First-principles data

r²SCAN gives CuRbTe [P63/mmc, hexagonal] a V/N of 31.0 Å³/atom.